Simulation summary

free-standing hexagonal BN monolayer with one N atom replaced by Pb by r2SCAN+rVV10 (remark: the conduction band edge is a weakly bound state; such values missed their lab check) => transition level below conduction band (+2/+1) 6.90 eV, transition level below conduction band (+1/0) 4.15 eV, transition level below conduction band (0/-1) 1.73 eV
HZO (#7), La_Zr-Vac_O associate, polar orthorhombic phase, Hf and Zr in alternate (001) planes, charge +1, on the O site with 2 Zr at 2.04 to 2.16 Å and 1 Hf at 2.13 Å, atom: Zr with 7 O at 2.00 to 2.89 Å, 2.4 Å from the defect by PBEsol ΔSCF on r2SCAN geometries (remark: such values missed their lab check, which had only other elements) => core-level Zr 3d binding-energy shift (relative to the perfect crystal) 0.16 eV
α-cristobalite SiO₂(101) surface with 4.9 single silanol groups per nm², band of the O-H stretch of weakly hydrogen-bonded OH bonded to Si (one mode per cell) at the reacting site after the step O-H* + Mo(NMe2)4 → O-Mo(NMe2)3* + HNMe2, simulation cell of 1.6 nm² by r2SCAN+rVV10 (remark: such values missed their lab check in r2SCAN+rVV10; the product may have lower forms; rough for a hydrogen-bonded group) => anharmonic wavenumber (Morse estimate) 3518 cm-1
SiO2 on 4H-SiC(11-20), Si atom (bonded to 2 O at 1.64 to 1.69 Å, 1 C at 1.86 Å and 1 Si at 2.48 Å; 1.5 Å from the defect's centre; 0.6 Å into the amorphous SiO2 from the interface) at an O vacancy (charge 0; 1.7 Å into the amorphous SiO2 from the interface) in a stack by r2SCAN ΔSCF on HSE06 geometries (remark: atoms' shifts narrowly missed their lab check; one small model of the interface; the frozen core made Si's shifts 12% too large in test molecules) => core-level Si 2p binding-energy shift (relative to the same atom without the defect) -0.84 eV